Calculated properties

According to DFT-PBEsol, a slab model of the (110) surface of Rb2MnCu2Te4 (slab thickness of about 8 Å, surface indexed in the ordered cell) (remark: doubtful) has a work function of 4.20 eV.
According to DFT-PBEsol, TiRh5Zn2 (1 0 0) (I4/mmm, no. 139) (film 9.8 angstroms in thickness) has a work function of 4.88 eV.
At the DFT-r2SCAN level, the (11-20) surface of W2C (P-31m) (7.8 Å film) shows a work function of 3.92 eV. In experiments on W2C (phase not stated), the work function is 4.58 eV (Richardson value, A = 190 A/cm2K2, thermionic emission).
At the BEEF-vdW level, TaPt8 (1 1 0) (I4/mmm, no. 139) (film 11.8 angstroms in thickness) shows a work function of 5.53 eV.
According to DFT-r2SCAN, La3BiS2 (11-20) (P-3m1, no. 164) (film 4.3 angstroms in thickness) has a work function of 2.59 eV.
At the HSEsol level, LaAg3Al (1 0 0) (I4mm, no. 107) (film 4.3 angstroms in thickness) shows a work function of 3.72 eV.
At the DFT-r2SCAN level, CrRh4 (1 1 0) (I4/m, no. 87) (film 12.6 angstroms in thickness) (remark: doubtful) shows a work function of 4.51 eV.
According to DFT-r2SCAN, the (10-11) surface of Ag4In (R-3m) (5.1 Å film) has a work function of 4.13 eV.
According to DFT-r2SCAN, the (110) surface of Rh5Pt3 (P4/mmm) (7.7 Å film) has a work function of 5.35 eV.
At the DFT-r2SCAN level, BaZnSn2 (0 0 1) (Cmcm, no. 63) (film 4.7 angstroms in thickness) shows a work function of 3.60 eV.
At the DFT-HSE06 level, Rh3PtAl4 (1 1 0) (P4/mmm, no. 123) (film 6.2 angstroms in thickness) shows a work function of 4.88 eV.
According to r2SCAN+SOC, the (101) surface of MgSc3Au2 (P4/mmm) (13.0 Å film) has a work function of 3.70 eV.